product complex of the gas-phase protolysis MoH2(EtCp)2 + N2H4 → MoH2(NH2NH)(EtCp) + EtCpH, singlet; EtCpH: 1-ethylcyclopentadiene by ωB97X-D3(BJ) => Mo–C distance (bond broken in the reaction) 2.31 Å, Mo-C Mayer bond order (bond broken by the reaction) 1.25, H–N distance (bond broken in the reaction) 2.58 Å, H-N Mayer bond order (bond broken by the reaction) 0.00, r(Mo–N) for the bond made in the reaction 2.07 Å, Mayer bond order of the new Mo–N bond made by the reaction 1.41
isolated slab with 8 metal-atom layers built from bulk ferroelectric Pca21 Hf0.5Zr0.5O2 in the (101) orientation, polar axis c, Hf and Zr in alternate planes, at -3% biaxial strain, bare by one-shot HSE06 on r2SCAN+rVV10 orbitals and geometries (remark: not checked against measurements; it may have no barrier to the lower form; only metastable; the k-mesh can miss a band edge) => ionization energy at the positive polar face 5.11 eV, ionization potential (IP) of the negative polar face 7.61 eV, EA of the positively polarized surface 1.29 eV, EA of the negatively polarized surface 3.78 eV, calculated bandgap energy (counting any surface states) 3.82 eV
In-Ga-O in the amorphous phase (In:Ga at. ratio 1:5), O atom (bonded to 1 In and 2 Ga; 1.87 Å from the defect) at interstitial H (charge -1; as a hydroxyl; nearest metals Ga at 2.3 Å, Ga at 2.6 Å, In at 2.7 Å, Ga at 2.8 Å and Ga at 3.1 Å) by LAK on r2SCAN geometries (remark: such values missed their lab check; a learned potential made the glass; metals trap two of the electrons, and in HSE06 such forms are almost never as stable as charge +1) => ¹⁷O quadrupole coupling constant (C_Q) 3.39 MHz
WN (#221), bound Cl–vacancy pair, with the vacancy on the N site,, Cl next to 4 W and 8 N by DFT-r2SCAN (remark: not checked against measurements; the lowest interstitial has a host atom off its site, which may take a high barrier to reach; in the undisturbed crystal it would dissolve less, bind to vacancies much more strongly and perhaps move faster) => binding energy E_b between the vacancy and the Cl interstitial (zero-point vibrations omitted, positive if binding is favourable) 3.10 eV, binding energy E_b between the vacancy and the Cl interstitial (zero-point vibrations included, positive if binding is favourable) 3.10 eV
In-Zn-O in the amorphous phase (In:Zn at. ratio 2:1), O atom (bonded to 5 In; to 4 In without the defect; 3.37 Å from the defect) at interstitial H (charge +1; as a hydroxyl; nearest metals In at 2.6 Å, In at 2.7 Å, In at 3.0 Å, In at 3.1 Å and In at 3.1 Å) by LAK on r2SCAN geometries (remark: such values missed their lab check; a learned potential made the glass; includes a lasting rearrangement of the glass) => ¹⁷O quadrupole coupling constant (C_Q) 1.07 MHz
single C atom inserted into amorphous W2C, in one cell, at the highest saddle of the easiest endless path, with nearby atoms W 1.91, W 1.92, W 2.10, W 2.40 Å away by DFT-r2SCAN (remark: a learned potential made the glass; no mode is imaginary here, as the unstable one also moves the host) => frequency of the lowest of three localized C vibrations with the host held fixed 367 cm-1, C vibrational frequency (host atoms fixed, middle of three modes) 500 cm-1, wavenumber of the highest of three localised carbon modes in a rigid host 964 cm-1
non-crystalline InGaZnO4 formed by cooling at 3 kelvin per picosecond, O atom (bonded to 2 In and 1 Ga; 3.15 Å from the defect) at an O vacancy (charge +2; the missing O was bonded to 1 Ga and 2 Zn; nearest metals Zn at 2.2 Å, Ga at 2.7 Å, Zn at 2.8 Å, Zn at 3.0 Å and Ga at 3.5 Å) by DFT-r2SCAN (remark: such values missed their lab check; a learned potential made the glass; includes a lasting rearrangement of the glass) => ¹⁷O quadrupole coupling constant (C_Q) 4.18 MHz, quadrupolar asymmetry 0.70
hydroxylated (001) face of monoclinic-phase HfO2 bearing 7.6 bridging OH groups per square nanometer, surface O atom (bonded to 2 Hf, and to Al of the adsorbate; 0.2 Å below the adsorbate-free surface's top heavy atom) beside the adsorbed product of the step O-H* + AlMe2Cl → O-AlMeCl* + CH4, coverage 0.95 per nm² by PBEsol ΔSCF on r2SCAN+rVV10 geometries (remark: its lab check passed, but had no case like this; the product may have lower forms) => O 1s core-level binding energy (CLBE, from the surface's pre-adsorption vacuum level, aligned to one measured peak) 535.78 eV, E_B(O 1s) − E_B(substrate O 1s) 0.38 eV
an O vacancy with added H near the interface of amorphous Al2O3 on amorphous SiO2, 1.2 Å into the amorphous Al2O3 from interface 2 by DFT-HSE06 (remark: one site in one model) => net magnetic moment (spin only) in charge state 0 1 μB, minimum bond length at the H atom (H–Si bond), charge state 0 1.474 Å, intrinsic atomic orbital charge, H atom, q = 0 -0.16 e, Hirshfeld spin on the main spin-bearing atom, Al, q = 0 0.43 μB
Al-site-doped AlP (F-43m) with 7.6×10²⁰ Zn atoms per cm³ (3.12% of that sublattice), periodic array of neutral dopants, at the undoped r2SCAN lattice, no spin-orbit coupling by LAK on r2SCAN geometries (remark: not checked against measurements) => E_v(doped) − E_v(undoped) for the lowest sublevel of the split edge -0.425 eV, spectral weight w of the lowest-lying state split from the VB edge 10 %, shift of the second-lowest VBM sublevel (doped − undoped) 0.135 eV, weight of the second-lowest split VBM level in the spectral function 88 %
sapphire (Al2O3), arsenic replacing aluminum (As(Al)), net spin 1 μB at charge -3 and 0 μB at charge -4, in a metastable form at charge -3 by DD-r2SCAN (remark: one charge is never the lowest (negative U); an unsure charge correction) => ΔQ (-3/-4) 5.69 amu^½ Å, maximum displacement of any atom between the q = -3 and q = -4 geometries 0.58 Å
the transition state of the gas-phase silylation SnCl2 + Si2Cl6 → Sn(SiCl3)Cl + SiCl4, singlet path by ωB97X-D3(BJ) => modulus of the imaginary frequency ω‡ 126 cm-1, tin–chlorine interatomic distance for the additional bond joining the reactants 2.69 Å, Mayer bond order of the additional Sn–Cl bond between the two reactants 0.42, net Hirshfeld charge on the first reactant moiety 0.18 e
ZnO, bismuth replacing zinc (Bi(Zn)), charge +2, spin 1/2, about C3v symmetry, nucleus: O with 3 Zn at 2.06 to 2.07 Å and 1 Bi at 2.11 Å, 3.38 Å from the atom with the most spin by DFT-HSE06 => ¹⁷O isotropic hyperfine coupling constant -60.9 MHz, uniaxial hyperfine constant b of the oxygen-17 nucleus (A∥ = a + 2b) -28.6 MHz, ¹⁷O NQCC -4.02 MHz, η_EFG 0.00, Voronoi atomic spin population ρ 0.161 electrons, s-orbital spin population in the atom's PAW sphere 0.008 electrons
bare Rh(111), ordered monolayer of the alkyne C8H6 (R-C≡CH → RCC* + ½ H2, R = phenyl), 4.02 molecules per nm², 2 per cell by rev-vdW-DF2 (remark: this kind of calculation missed its lab check; such tilts were far too large) => average tilt of the tails away from the perpendicular to the surface 21 degrees
RuOF4 + HI → RuOF3I + HF TS (protolysis, gas phase), singlet path by ωB97X-D3(BJ) => length of the developing hydrogen–fluorine bond 1.52 Å, Mayer bond order of the developing hydrogen–fluorine bond 0.13
GaP, complex of a phosphorus vacancy defect and cadmium replacing gallium (v(P)–Cd(Ga)), charge 0, atom: Cd with 3 P at 2.65 to 2.66 Å and 3 Ga at 3.12 to 3.28 Å, part of the defect by HSE06 ΔSCF on r2SCAN geometries (remark: such values missed their lab check, which had only other elements; one k-point can split like atoms by about 0.3 eV) => Cd 3d core-level binding energy shift relative to substitutional Cd on the Ga site in charge state -1 0.75 eV
interstitial H in amorphous In-Si oxide (In:Si = 14:1), 152-atom sample no. 6 by DFT-HSE06 (remark: a learned potential made the glass; the activation energy is too high, to judge by measurements on In-Ga-Zn oxides) => percolation barrier for migration, referenced to the deepest site, charge +1 1.44 eV
Pt(111), with a quarter layer of O in fcc hollows (2×2), reaction RuCp2 → Ru(C5H5)* + C5H5* (dissociative adsorption), 1.07 nm² cell by RPBE//r2SCAN+rVV10 (remark: r2SCAN+rVV10 missed its lab check on barriers; a lower path may exist; its electronic state is in doubt) => reaction barrier, largest energy increase from a minimum to a saddle 1.59 eV, activation energy of the reverse step, largest rise from a minimum to a saddle 0.34 eV
amorphous Si40O40N18C10H14 cell representing SiOCN with 11 at.% H, reaction Si-C + CH3OH → Si-OCH3 + H-C of one molecule with one Si-C bond, at one 1.88 Å bond picked as typical, with the attacked Si bonded to 2 O, 1 N and 1 C, and the leaving C to 2 H and 2 Si at angles of 106°, 106° and 129° to the bond by rev-vdW-DF2 on r2SCAN+rVV10 geometries (remark: barely checked against measurements; the glass is a bond-switching model; probably about 0.2 eV too low, to judge by coupled cluster on molecules) => energy of the transition state with respect to the separated reactants (free molecule and glass) 1.98 eV, E_a (from the molecule's lowest state next to the bond) 1.84 eV
monoclinic ZrO2 (#14), technetium replacing zirconium (Tc(Zr)), charge -3, spin 1, about C1 symmetry, nucleus: O with 3 Zr at 2.06 to 2.14 Å, 3.06 Å from the atom with the most spin by DFT-HSE06 (remark: this charge is never the stable one; the ground state is unsure) => ¹⁷O isotropic hyperfine coupling constant -2.58 MHz, uniaxial hyperfine constant b of the oxygen-17 nucleus (A∥ = a + 2b) -0.66 MHz, ¹⁷O NQCC 1.18 MHz, η_EFG 0.51, Voronoi atomic spin population ρ 0.011 electrons, s-orbital spin population in the atom's PAW sphere 0.001 electrons
C interstitial in a stack of monoclinic HfO2(010) between two TiN(001) electrodes with 7.5 more O per nm², 0.7 Å from the electrode's outer plane at interface 1, 9.4×10¹³ per cm² by LAK (remark: one site in one model; another form of the defect shifts it differently; only its sign was checked against measurements) => change in n-type Schottky barrier height, ΔSBH_n (positive with rising EWF) 0.02 eV
alpha-Co, diffusion of the In(Co)-v(Co) complex, path: the lowest for long-range travel by RPBE (remark: a rival form or path lies close; this method missed its lab check) => migration barrier at a hydrostatic volumetric strain of -1.5% 1.140 eV, migration barrier at a hydrostatic volumetric strain of +1.5% 1.062 eV, diffusion barrier at -2% equibiaxial strain in the (001) plane 1.130 eV, diffusion barrier at +2% equibiaxial strain in the (001) plane 1.060 eV, migration energy at -1% strain under uniaxial stress along [100], most favorable orientation 1.062 eV, migration energy at +1% strain under uniaxial stress along [100], most favorable orientation 1.064 eV
wurtzite ZnO with Na on 16.7% of the cation sites and In on 16.7% of the cation sites, stress-free, one quasi-random Zn32Na8In8O48 cell, single domain by r2SCAN+rVV10 (remark: the gap is narrow, which makes responses unsure) => clamped-ion e33 -0.46 C/m², ionic contribution to the piezoelectric coefficient e33 2.19 C/m², clamped-ion C33 266 GPa
Mn solute at the (21-31) twin boundary in hexagonal close-packed Ru, one solute atom per 0.93 nm² by DFT-r2SCAN (remark: this method missed its lab check) => minimum segregation energy over all sites, relative to a substitutional site in bulk Ru (negative if bound) -0.38 eV